C<sub>8</sub>H<sub>16</sub>CuIN<sub>2</sub> [C222<sub>1</sub>]
functional: r2SCAN+rVV10
electron effective mass along [001]: 0.84 m_e
electron effective mass along b: 1.4 m_e
m<sub>e</sub>* along a: 3.9 m_e

MnC4N6 [No. 58]
functional: r²SCAN
electron effective mass along [001]: 1.3 m_e
electron effective mass along b: 9.1 m_e
m<sub>e</sub>* along a: 9.9 m_e

Rb<sub>3</sub>NaIr<sub>2</sub>O<sub>8</sub> [C2/m]
functional: r²SCAN
electron effective mass along b: 2.9 m_e
m<sub>e</sub>* along a: 28 m_e

CrTiF6 [I4/mmm]
functional: r2SCAN+U
in-plane (ab) electron effective mass: 37 m_e